K3Ta2BiO9 (P-3m1), W substituting for Ta, 1 in 4 | optB88-vdW (remark: doubtful: the moment doesn't fit the electron count, so bands are partly filled on this k-mesh) | total magnetization of the cell 0.863 μB | maximum spin magnetic moment on a single atom 0.188 μB
tetragonal SrMnGe(100) slab (P4/nmm, tetragonal), 7.9 Å slab | DFT-PBEsol | net magnetic moment μ 0.64 μB per atom
tetragonal La₃NdS₄F₄ (I4mm, tetragonal) | SevenNet-0 (machine-learned potential) | E_form -3.08 eV atom⁻¹
monoclinic SrCa₅S₆(010) slab (C2/m, monoclinic), 12.1 Å slab | DFT-PBEsol | calculated lowest direct bandgap 2.012 eV